Crystal; Symmetry; Method; Electron effective mass in the ab plane [m_e]; me* along c [m_e]
Cs8Ga11Cl; R-3c; r2SCAN meta-GGA; 1.7; 0.62